Computed values

Formula; Case; Theory; Remark; W 4f7/2 core-level binding energy relative to EF (calibrated against one experimental peak) [eV]; W 4f7/2 binding energy shift relative to the substrate peak [eV]
pristine tungsten (110) substrate; "surface W atom (bonded to H and 10 W; level with the adsorbate-free surface's top heavy atom; one of 2 alike) beside reacted HI (split into I (on W) and H (on W)), adsorption density 0.88 nm⁻²"; PBEsol ΔSCF on r2SCAN+rVV10 geometries; "its lab check passed, but had no case like this; other products may be lower"; 31.21; -0.18